Simulation summary

rev-vdW-DF2//r²SCAN+rVV10 predicts that initially adsorbate-free monoclinic ZrO2(001) (restructured, HBr uptake of 5.6 molecules nm⁻²) (1.07 nm² surface cell) (remark: a rebuilt layer, which a real surface needn't reach) has a shift of the vacuum level from the unmodified surface (against the potential deep in the slab) of 0.25 eV.
rev-vdW-DF2//r²SCAN+rVV10 predicts that the reaction SiH2CH3* → SiH2* + CH3* (decomposition of an adsorbed fragment; the group's CH3 moves to a surface Si atom that is two bonds from its site, and its Si atom bonds to a surface Si atom that is bonded to its site) at two neighbouring rebonded atoms at a step's foot (Si-SiH2CH3 and Si-H) on otherwise clean Si(001)-(2×1) with rebonded SB step edges (4.73 nm² surface cell) (remark: r2SCAN+rVV10 missed its lab check on barriers; a bare dimer is flat rather than buckled in some state; its electronic state is in doubt; the steps were kept buckled, though a level form with spins is lower in some methods) has an activation barrier of 1.05 eV and a reverse barrier of 1.74 eV.
harmonic transition-state theory on rev-vdW-DF2 gives the reaction CH3C(C)OH* → CH2C(C)OH* + H* on Ir(100) (remark: this method missed its lab check on barriers) a log10 of the forward rate constant in s⁻¹ (200 °C) of 3.1, a log10 of the forward rate constant in s⁻¹ (300 °C) of 4.6, a log10 of the forward rate constant in s⁻¹ (400 °C) of 5.7 and a log10 of the backward rate constant in s⁻¹ (300 °C, per site at unit coverages) of 5.0.
r²SCAN+rVV10 gives the band of the Hf-N stretch of NH2 bonded to Hf (the higher in wavenumber of 2 such; one mode per cell) at the reacting site after the step N-HfCl2(NH2)* + NH3 → N-HfCl(NH2)2* + HCl (earlier: HfCl4 binds at N-H and loses Cl as HCl, then NH3 replaces the grafted group's Cl with NH2, releasing HCl) on β-phase Si3N4 (0001) surface with areal densities of 6.0 NH2/nm² and 6.0 NH/nm² (cell area 1.5 nm²) (remark: not checked against measurements; the product may have lower forms; less sure, as it couples to atoms that were held) an infrared intensity (per cell, field normal to the surface) of 16 km/mol.
DD-PBE0 predicts that Cl interstitial in 4:2:3 (In:Ga:Zn) amorphous In-Ga-Zn oxide (averaged over sites) (remark: a learned potential made the glass; not checked against measurements; a lower hop is often missed; one hop doesn't show how mobile it is) has a lowest single-hop barrier (charge -1, Cl moves to another place) of 1.17 eV.
r²SCAN+rVV10 on rescaled r²SCAN geometries gives the V_N–Ar complex in tungsten mononitride (WN) (Pm-3m, cubic) (remark: not checked against measurements; the lowest interstitial has a host atom off its site, which may take a high barrier to reach; in the undisturbed crystal it would dissolve less, bind to vacancies much more strongly and perhaps move faster; the small cell strains the interstitial, raising its energy) a log10 of the vacancies per host atom needed to trap half of the Ar (100 °C) of -48.2, a log10 of the vacancies per host atom needed to trap half of the Ar (400 °C) of -26.4 and a log10 of the vacancies per host atom needed to trap half of the Ar (800 °C) of -16.3.
r²SCAN ΔSCF on HSE06 geometries gives an O atom (bonded to 2 Hf at 2.05 to 2.21 Å and 2 Zr at 2.14 to 2.83 Å; 4.9 Å from the defect's centre; 2.8 Å into the amorphous Hf0.5Zr0.5O2 from the interface) at an O vacancy (charge +2; 5.6 Å into the amorphous Hf0.5Zr0.5O2 from the interface) in a stack of amorphous SiO2 with an amorphous Hf0.5Zr0.5O2 overlayer (remark: atoms' shifts narrowly missed their lab check; one small model of the interface; includes a wider rearrangement of the stack) a core-level O 1s binding-energy shift (relative to the same atom without the defect) of 0.25 eV.
LC-ωPBE-D3(BJ)/SMD//B3LYP-D4 gives the aqueous oxidation of the Ge-Si bond of GeH(SiH3)(OH)-SiH3 (a cluster model of SiGe) by H2O2 with HCl (3 further explicit waters, etchant at 1 mol/L, its parts already together, multistep oxidation) (remark: this method missed its lab check) a Gibbs energy of the product complex relative to the separated reactants (25 °C) of -441.2 kJ/mol.
HSE06 on r²SCAN geometries predicts that an H atom (of a hydroxyl; nearest O at 0.973 and 2.04 Å; its O has Zn at 1.96 Å (which has 4 O), Zn at 1.97 Å (4 O), In at 2.46 Å (5 O)) at interstitial H (charge -1; as a hydroxyl; nearest metals Zn at 2.3 Å, Zn at 2.4 Å, Zn at 2.7 Å, In at 2.7 Å and In at 3.0 Å) in amorphous In-Zn mixed oxide with a molar In-to-Zn ratio of 2:1 (remark: such values missed their lab check, which had only other elements; a learned potential made the glass; it may ionize in a larger cell; metals trap two of the electrons, and in HSE06 such forms are almost never as stable as charge +1) has a quadrupole coupling C_Q of ²H of 0.269 MHz and a field-gradient asymmetry η of 0.06.
HSE06 hybrid DFT predicts that the O interstitial near the Al2O3/4H-SiC(0001) interface (0.4 Å into the amorphous Al2O3 from interface 2, the C face, (000-1), of 4H-SiC against Al2O3, bonded to 3 Si at charge +2, bonded to 2 Al + 1 C at charge -2) (remark: one site in one model; includes a wider rearrangement of the stack; the defect moves or rebonds away from this site; its depth differs with its charge; this method missed its lab check) has a transition level above valence band of 4H-SiC (+2/-2) of 1.21 eV, a transition level below conduction band of 4H-SiC (+2/-2) of 1.92 eV, a transition level above valence band of amorphous Al2O3 (+2/-2) of 3.63 eV and a transition level below conduction band of amorphous Al2O3 (+2/-2) of 1.81 eV.
ωB97M-V/SMD//B3LYP-D4 gives the aqueous cleavage of the Si-N bond of Si(NH2)2(OH)-NHSiH3 (a cluster model of silicon nitride) by F⁻ (2 further explicit waters, etchant at 1 mol/L, associative path) (remark: this method missed its lab check) a Gibbs energy of the reactant complex relative to the separated reactants (25 °C) of 13.0 kJ/mol, a Gibbs energy of the first transition state relative to the separated reactants (Si-F forms, 25 °C) of 48.5 kJ/mol, a Gibbs energy of the first intermediate relative to the separated reactants (adduct, 25 °C) of 21.5 kJ/mol, a Gibbs energy of the second transition state relative to the separated reactants (H transfer, 25 °C) of 60.6 kJ/mol, a Gibbs energy of the second intermediate relative to the separated reactants (adduct, 25 °C) of 60.6 kJ/mol and a Gibbs energy of the product complex relative to the separated reactants (25 °C) of 2.5 kJ/mol.
HSE06 hybrid DFT gives the nitrogen vacancy with added hydrogen near the interface of pseudomorphic Al0.25Ga0.75N on GaN(0001) (1.0 Å into the Al0.25Ga0.75N from interface 1, the Ga face, (0001), of GaN against Al0.25Ga0.75N) (remark: one site in one model; shallow levels aren't counted; the passivant doesn't stay bonded at the defect) a stable charge with the Fermi level at the VBM of GaN of 2 e and a stable charge with the Fermi level at the CBM of GaN of 0.00 e.
r²SCAN+rVV10//rev-vdW-DF2 gives HCOOH(ads) → COOH(ads) + H(ads) on Ru(0001) at a Cl precoverage of 5.9 nm⁻² (surface cell area 1.02 nm²) (remark: not checked against measurements) a reaction energy (each species adsorbed separately) of -0.28 eV.
r²SCAN+rVV10 predicts that the reaction Si-O + H2 → Si-H + H-O of one molecule with one Si-O bond in amorphous SiO2 of low density (at one 1.61 Å bond picked as typical, with the attacked Si bonded to 4 O, and the leaving O to 2 Si at an angle of 125° to the bond) (remark: barely checked against measurements; the glass is a bond-switching model; probably about 0.2 eV too low, to judge by coupled cluster on molecules; leaves out any barrier to the bond's final parting) has a transition-state energy (relative to the free gas and the empty glass) of 2.59 eV and an activation barrier (from the molecule's lowest state beside the bond) of 2.65 eV.
r2SCAN meta-GGA predicts that an O atom (bonded to 3 Ga and 1 Zn; to 2 Ga and 1 Zn without the defect; 3.30 Å from the defect) at interstitial H (charge -1; as H on metal; nearest metals Zn at 1.6 Å, Ga at 1.9 Å, Ga at 2.9 Å, Ga at 2.9 Å and Ga at 3.0 Å) in amorphous Ga-Zn mixed oxide with a molar Ga-to-Zn ratio of 2:1 (remark: not checked against measurements; a learned potential made the glass; usually not the lowest form at this charge; without the cell's charged background, about 0.2 eV higher per unit of positive charge; with the core hole its sign may differ) has an initial-state O 1s binding-energy shift (relative to its element's mean in the defect-free film) of -0.24 eV and an initial-state O 1s binding-energy shift (relative to the same atom without the defect) of 0.05 eV.
r²SCAN+rVV10 gives the reaction SiCl3CH3(g) → SiCl2CH3* + Cl* (dissociative adsorption) at the two atoms of one dimer (bare Si and bare Si) on 2×1-reconstructed 3C-SiC(001) surface, otherwise fully H-terminated (1.52 nm² surface cell) a Si-Si distance at the transition state (a bond that the reaction forms) of 3.35 Å, a Cl-Si distance at the transition state (a bond that the reaction forms) of 2.28 Å, a Si-Cl distance at the transition state (a bond that the reaction breaks) of 2.25 Å and a lower bound on the transition state's imaginary frequency of 79 cm-1.
r²SCAN+rVV10 gives Mo-site-doped 2H-MoTe2 (P63/mmc) with an atomic ratio W/(Mo + W) of 4.17% (5.4×10²⁰ cm⁻³) (bulk layered host, neutral dopant superlattice, pristine r2SCAN+rVV10 lattice constants, dopant site symmetry -6m2) (remark: not checked against measurements) a mean nearest-neighbor distance of W of 2.723 Å, a displacement of W from the lattice site of 0.00 Å and a mean nearest-neighbor distance of the replaced atom in the undoped host of 2.722 Å.
LAK on r²SCAN geometries gives Zn2SnO4 (P4122) with Sb on 6.25% of the Zn sites (1.5×10²¹ cm⁻³) (periodic array of neutral dopants, site beside 4 O, at the undoped r2SCAN lattice, site symmetry 2, no spin-orbit coupling) (remark: not checked against measurements) a calculated band gap of the undoped host of 2.263 eV.
r²SCAN + T-matrix and Boltzmann transport gives an As interstitial (As(i)) in indium gallium zinc oxide (ZnInGaO4) (R3m, rhombohedral) (ordered host, 1×10²⁰ defects per cm³ in charge state +3, excluding free-carrier scattering) (remark: this method missed its lab check on dopants that give free carriers; the defect's scattering is probably a little low; the real, disordered material conducts heat much less well; rough, as an atom is too loosely held to be harmonic) a lattice thermal conductivity at 300 K (perpendicular to c) of 13.7 W/(m K) and a lattice thermal conductivity at 300 K (along c) of 8.56 W/(m K).
r2SCAN meta-GGA gives interstitial H near the Al2O3/In-terminated InP(001) interface (9.1 Å into the InP from interface 1, the upper cation-terminated (001) face of InP against Al2O3, bonded to 1 P at charge +1, bonded to 1 In at charge -1, Fermi level at the VBM of InP, against H2 molecules) (remark: one site in one model; not checked against measurements) a formation energy (charge +1) of 0.42 eV and a formation energy (charge 0) of 1.67 eV.
DD-PBE0 on HSE06 geometries gives Sn on the Hf site (Sn(Hf)) in zircon-type hafnium silicate (charge -1, spin 1/2, about D2d symmetry, nucleus: O with 1 Si at 1.61 Å, 1 Hf at 2.17 Å and 1 Sn at 2.20 Å, 2.2 Å from the atom with the most spin, mean of 4 alike) (remark: this charge is never the stable one) an isotropic ¹⁷O hyperfine coupling a of -106 MHz, an axial ¹⁷O hyperfine coupling b (A∥ = a + 2b) of -9.94 MHz, a quadrupole coupling eQVzz/h of ¹⁷O of 3.22 MHz and a net spin on the atom (in its Voronoi cell) of 0.071 electrons.
r²SCAN+rVV10//rev-vdW-DF2 gives the reaction Hf(cyclo[CCHCHCHCH])(NH)Cl* → Hf(cyclo[CCHCHCHCH])(NH)* + Cl* on Hf/N-terminated HfN(100) (remark: this method puts whole depositions too far uphill) a reaction energy (each species adsorbed separately) of 0.49 eV.
RPBE gives iridium monosilicide (IrSi) (Pnma, orthorhombic) (MnP-type phase, cell edges b < a < c, stretched along [010] with zero transverse and shear stresses) a true tensile stress (at 15% tensile strain) of 10.2 GPa.
r2SCAN meta-GGA predicts that an O atom (bonded to 3 In; 1.93 Å from the defect) at an O vacancy holding two H (charge +2; as one H on metal and a hydroxyl; the missing O was bonded to 3 In and 1 Ga; nearest metals Ga at 1.8 Å, In at 2.2 Å, In at 2.5 Å, In at 2.8 Å and In at 3.6 Å) in amorphous In-Ga-Zn oxide (In:Ga:Zn = 10:1:1) (remark: such values missed their lab check; a learned potential made the glass; includes a lasting rearrangement of the glass; the sign means little, as η is near 1) has a quadrupole coupling C_Q of ¹⁷O of -4.45 MHz and a field-gradient asymmetry η of 0.94.
r2SCAN meta-GGA gives nitrogen solute at the Σ3[1-10](111) symmetrical tilt grain boundary in body-centered cubic tantalum (solute coverage of one atom per 0.76 nm²) (remark: this method missed its lab check) a segregation energy from an interstitial site in bulk Ta (negative if bound) (most stable site) of -0.67 eV.
r2SCAN meta-GGA gives La on Si's site paired with one Si vacancy in LaSi2 (I41/amd) (remark: not checked against measurements; uses lower magnetic states in which it wasn't relaxed) a migration volume (along c) of 16.5 Å³, a Vineyard attempt frequency (along c) of 6.8 THz and a magnitude of the saddle's imaginary frequency (along c) of 1.4 THz.
r²SCAN on HSE06 geometries gives the F-Li pair (F(O)–Li(Ga)) in β-gallium oxide (charge 0, spin 1/2, on the Ga site with 4 O at a mean 1.84 Å and the O site with 3 Ga at a mean 1.91 Å, about C1 symmetry, nucleus: Ga with 4 O at 1.82 to 1.89 Å, 1.89 Å from the atom with the most spin) a net spin on the atom (in its Voronoi cell) of -0.007 electrons.
r²SCAN+rVV10 predicts that the etch reaction CdF2(s) + H(Me2amd)(g) → CdF(Me2amd)(g) + HF(g) (Me2amd = N,N'-dimethylacetamidinate) of bulk crystalline CdF2 (Fm-3m) has an overall reaction energy per atom removed of 3.16 eV.
HSE06 ΔSCF gives an N atom (bonded to 1 Si at 1.78 Å, 1 Al at 1.99 Å and 2 Ga at 2.01 to 2.02 Å; bonded to the added Si; 1.3 Å into the Al0.25Ga0.75N from the interface at the metal face (0001) of Al0.25Ga0.75N) at a Ga dangling bond (backed by three N) with Si in place of the Ga (charge +1; spin moment 1 μB; 0.8 Å into the Al0.25Ga0.75N from the interface at the metal face (0001) of Al0.25Ga0.75N) in a stack of SiO2/Al0.25Ga0.75N structure with polar interfaces (remark: atoms' shifts narrowly missed their lab check; one small model of the interface; the mean of any spin-split line) a core-level N 1s binding-energy shift (relative to the mean line inside the Al0.25Ga0.75N without the defect) of 0.98 eV.
DD-r²SCAN predicts that the Sc-vacancy pair (Sc(Hf)–Va(O)) in monoclinic hafnium oxide (ground-state configuration in each charge state) (remark: not checked against measurements) has a relaxation volume (charge -1, Fermi level at the valence band top) of 0.0 Å³, a relaxation volume (charge -1, Fermi level at the conduction band bottom) of -1.3 Å³, a slope of the formation energy with tensile biaxial strain in the (001) plane (charge -1, Fermi level at the valence band top) of -31 meV/% and a slope of the formation energy with tensile strain under uniaxial stress along [100] (charge -1, Fermi level at the valence band top) of -47 meV/%.
transition-state theory on HSE06-D3(BJ)//r²SCAN+rVV10 gives the reaction GeH4(g) → GeH3* + H* (dissociative adsorption; GeH3 goes to the In atom and H to the As atom) at two bonded surface atoms (bare In and bare As) on clean (110) face of InAs (1.57 nm² surface cell) (remark: r2SCAN+rVV10 missed its lab check on barriers) a log10 of the rate of crossing the barrier in s⁻¹ (from the gas at 1 Torr, per free site, 400 °C) of -2.7, a log10 of the rate of crossing the barrier in s⁻¹ (from the gas at 1 Torr, per free site, 550 °C) of -1.5, a log10 of the rate of crossing the barrier in s⁻¹ (from the gas at 1 Torr, per free site, 700 °C) of -0.6, a log10 of the rate constant of crossing the barrier in s⁻¹ (from the adsorbed state, 400 °C) of 3.4, a log10 of the rate constant of crossing the barrier in s⁻¹ (from the adsorbed state, 550 °C) of 5.1 and a log10 of the rate constant of crossing the barrier in s⁻¹ (from the adsorbed state, 700 °C) of 6.2.
LAK on r²SCAN geometries predicts that a Ga atom (bonded to 4 O; 3.57 Å from the defect) at interstitial H (charge -1; as a hydroxyl; nearest metals Ga at 2.4 Å, Ga at 2.5 Å, In at 2.6 Å, Ga at 3.0 Å and Ga at 3.1 Å) in amorphous In-Ga mixed oxide with a molar In-to-Ga ratio of 1:5 (remark: such values missed their lab check; a learned potential made the glass; metals trap two of the electrons, and in HSE06 such forms are almost never as stable as charge +1) has a quadrupole coupling C_Q of ⁷¹Ga of -17.2 MHz.